Computed values

When full-Heusler MnCo2Sb (at 3 GPa) is calculated with LDA (remark: without LO-TO splitting), the top zone-centre optical mode is 251 cm-1.

We ran MACE-MPA-0 (machine-learned potential) on In4As2NP [Cm] (uniaxially strained by +3% along [001]) (remark: without LO-TO splitting) and found that its top zone-centre optical mode is 425 cm-1.